Calculated properties

compound  space group  functional  states at the Fermi level [per eV per atom]
KIrCl6  F-43m  r²SCAN+rVV10  0.63
Sr6AgAu5  Cmmm  r2SCAN  0.72
RhPt7B3  Cm  r2SCAN  0.45
MnRh3  Pm-3m  r2SCAN  1.02
CaLaPtAg  Amm2  r2SCAN  0.67
Pd6Ag2Au  Fmmm  r2SCAN  0.95
Er2Cu2In  P4/mbm  r2SCAN  0.76
La2Co4InGe3  P-4m2  r2SCAN  0.55
Fe2CoSn3  Cmmm  r2SCAN  0.56
Sr8MgCu2  C2/m  r2SCAN  0.88
Zr2FeIr2CuAl2  P-4m2  r2SCAN  0.53
Sr2ScAg3Sn4  P-4m2  r2SCAN  0.34
Sr2Ag2Zn15  R-3m  r2SCAN  0.32
Zr4CoZn3  P4/mmm  r2SCAN  0.50
Ta3Co8Al  P3m1  r2SCAN  1.06
ZrAl2B6  P6/mmm  r2SCAN  0.16
Y2Ni3Ga5  Ibam  r2SCAN  0.44
Sr2Pt4CuSb3  P-4m2  r2SCAN  0.38
MgCuSi2As4  I-4  r2SCAN  0.65
Nb2WFe5B2  P4/mbm  r2SCAN  0.49
NiAuSn2  P-3m1  r2SCAN  0.47
Sc4AsPTe2  P2/m  r2SCAN  0.46
CaCu2Sn  P6_3/mmc  r2SCAN  0.35
Sr2AlSnS5  Cmc21  r2SCAN  0.30